First-principles data

When a magnesium self-interstitial in monoclinic Ca₅MgTe₆ (No. 12) is calculated with r2SCAN+rVV10 with HSE06 band edges (remark: further charges may be stable), the N_unpaired (q = +2) is 0.00, the N_unpaired (q = +1) is 1 and the N_unpaired (q = 0) is 0.00.
We ran r2SCAN+rVV10 with HSE06 band edges on oxygen-site fluorine in triclinic C₁₂H₁₂Br₂CdN₂O₂ (No. 2) and found that its N_unpaired (q = +1) is 0.00, its N_unpaired (q = 0) is 1 and its N_unpaired (q = -1) is 0.00.
We ran r2SCAN with HSE06 band edges on a scandium self-interstitial in rhombohedral Lu₃ScO₆ (No. 148) and found that its N_unpaired (q = +3) is 0.00, its N_unpaired (q = +2) is 1, its N_unpaired (q = +1) is 0.00, its N_unpaired (q = 0) is 1 and its N_unpaired (q = -1) is 2.
When Fe on Ga's site in CdGa4As4S (R3m) (site 3a at 0 0 0.6) is calculated with r2SCAN with HSE06 band edges, the N_unpaired (q = 0) is 5 and the N_unpaired (q = -1) is 4.
We ran r2SCAN with HSE06 band edges on interstitial W in Dy2O3 (Ia-3) (remark: further charges may be stable) and found that its N_unpaired (q = 0) is 0.00.
We ran r2SCAN+rVV10 with HSE06 band edges on selenium-site nitrogen in rhombohedral Zn₃In₂Se₆ (No. 146) (site 3a at 0 0 0.3) (remark: further charges may be stable) and found that its N_unpaired (q = 0) is 1 and its N_unpaired (q = -1) is 0.00.
We ran r2SCAN with HSE06 band edges on Si vacancy in Ho2Si4CN6 (P21/c) (site 4e at 0.18 0.23 0.66) (remark: further charges may be stable) and found that its N_unpaired (q = +4) is 0.00, its N_unpaired (q = +2) is 0.00, its N_unpaired (q = -3) is 1 and its N_unpaired (q = -4) is 0.00.
When zinc-site lithium in rhombohedral ZnSnF₆ (No. 148) is calculated with r2SCAN with HSE06 band edges (remark: further charges may be stable), the N_unpaired (q = 0) is 1 and the N_unpaired (q = -1) is 0.00.
When antimony-site tungsten in rhombohedral LiSbF₆ (No. 148) is calculated with r2SCAN with HSE06 band edges (remark: further charges may be stable), the N_unpaired (q = +1) is 0.00 and the N_unpaired (q = 0) is 1.
When antisite gallium on the mercury sublattice in trigonal TlHgGaF₆ (No. 149) is calculated with r2SCAN with HSE06 band edges (remark: further charges may be stable), the N_unpaired (q = +1) is 0.00 and the N_unpaired (q = 0) is 1.
When aluminum-site rhodium in alpha-Al₂O₃ is calculated with r2SCAN with HSE06 band edges (remark: further charges may be stable), the N_unpaired (q = +3) is 3, the N_unpaired (q = +2) is 2, the N_unpaired (q = +1) is 1, the N_unpaired (q = 0) is 0.00, the N_unpaired (q = -1) is 1 and the N_unpaired (q = -2) is 2.
We ran r2SCAN with HSE06 band edges on oxygen-site carbon in monoclinic Zn₃O(SO₄)₂ (No. 11) (site 2e at 0.63 0.25 0.26) and found that its N_unpaired (q = +2) is 0.00, its N_unpaired (q = +1) is 1, its N_unpaired (q = 0) is 0.00, its N_unpaired (q = -1) is 1 and its N_unpaired (q = -2) is 0.00.